MoTlOI4 (P1), neutral I-on-Tl antisite defect, relative to the pure elements, supercell of 28 atoms; HSE (remark: not the ground state; doubtful: it includes the strain energy of another functional's geometry); formation enthalpy: 2.64 eV
CaPd4Ga6 (P-6m2); PET-OMat-S (machine-learned potential); E_form: -0.60 eV/atom
GaAl4As2Sb3 (Cm); HSE; E_form: -0.38 eV/atom
Ca2LaInSeS3 (Pm); GGA-PBEsol; transverse wave speed cT in a polycrystalline solid: 2.387 km s⁻¹; θD from elastic constants: 270.6 K
WRhPtNi (I-4m2), (100)-oriented surface, 3.8 Å thick film; r²SCAN; theoretical band gap: 0.00 eV
Pt5Au (P4/mmm), (110) surface, 9.9 Å film; HSE (remark: doubtful); DOS within ~0.2 eV of EF: 0.942 states/eV per atom
Hf4C2AsTe (P-6m2); GGA-PBEsol; DOS within ~0.2 eV of EF: 0.296 states/eV per atom; Hill-averaged shear modulus GH: 113.0 GPa; VRH-averaged elastic modulus E: 277.3 GPa; elastic stiffness constant C11: 285.5 GPa; elastic stiffness constant C12: 90.94 GPa; elastic stiffness constant C13: 114.6 GPa
ordered Sr0.5Ca1.5Ge (Pmc21); B3PW91; theoretical band gap: 1.26 eV
CdIn2SeTe3 (P1), neutral In vacancy defect (site 1 of 2), 35 atoms/cell; HSE; theoretical electronic gap between occupied and empty levels: 0.000 eV
Sn2TiPtS4Te4 (Cm); optPBE-vdW; E_form: -0.49 eV/atom
ordered MnAl2.5Ga0.5 (Cmmm); r²SCAN; bulk modulus K: 108 GPa
Na2PSe3 (Cmce), S substitutional on P, 1-in-4 replacement; GGA-PBEsol; ΔE_sub: 2.00 eV
NaLa2TlSe2S2 (P2/m); WC; E_form: -1.67 eV/atom
La3TlC (Pm-3m), neutral La vacancy defect, 35 atoms/cell; HSEsol; DOS within ~0.4 eV of EF: 0.565 states/eV per atom
Ga3N2P (P3m1), (11-20)-oriented surface, 5.1 Å thick film; DFT-LDA; E_vac − E_VBM: 5.41 eV
ZrCo2P2 (P-3m1), (11-20)-oriented surface, 7.3 Å thick film; GGA-PBEsol; theoretical band gap: 0.00 eV
RaIrPtO6 (P312); GGA-PBEsol; theoretical band gap: 0.00 eV
NiBiSe (P213); PBEsol+DMFT; largest long-lived d-shell local moment in the paramagnetic state: 0.129 μ_B; highest instantaneous on-site magnetic moment of the d electrons: 1.005 μ_B
HfV6Sn6 (P6/mmm), (10-11)-oriented surface, 4.1 Å thick film; optB88-vdW (remark: doubtful: it includes the strain energy of another functional's geometry); surface energy σ: 1.13 J/m²
In2GaBAs4 (Pmm2), C substitutional on As (next to 2 B), 1-in-16 replacement; GGA-PBEsol; ΔE_sub: 1.51 eV
gamma′-TaCo3, Al substitutional on Ta, 1-in-8 replacement; rVV10; DOS within ~0.4 eV of EF: 1.248 states/eV per atom
Ba2AuSb (Fm-3m), (110) surface, 8.6 Å film; GW (G0W0@PBEsol); theoretical minimum vertical band gap: 1.274 eV
AgCu5 (P4/mmm); EAM (force field); bulk modulus K: 109 GPa
ZrTi6N7 (I4/mmm); r²SCAN; DOS within ~0.4 eV of EF: 0.415 states/eV per atom